cubic AlP(110) on a monoclinic Y2GeO5(20-1) substrate was studied in r2SCAN+rVV10 with HSE06 band edges, where its valence band step from Y2GeO5 to AlP equals 2.16 eV and its conduction band step from Y2GeO5 to AlP equals -1.43 eV.

the Cd(0001)/LaScO3(001) interface was studied in r2SCAN+rVV10, where its vertical distance across the interface equals 2.52 Å.

Within HSE06 + SOC, the junction between ZnTe0.5S0.5 and MgS, (001) orientation, at the in-plane lattice constant of GaAs is found to have a conduction band step from ZnTe0.5S0.5 to MgS of 0.186 eV, a valence band step from MgS to ZnTe0.5S0.5 of 2.194 eV, a calculated band gap of ZnTe0.5S0.5 of 2.154 eV and a calculated band gap of MgS of 4.534 eV.

a film of tetragonal Zr5Te4(100) on cubic antiperovskite Ca3PN(110) was studied in r2SCAN+rVV10 with HSE06 band edges (remark: this method failed a lab check: a barrier's change between two metals on one substrate), where its n-SBH equals 1.58 eV and its p-SBH equals 0.04 eV.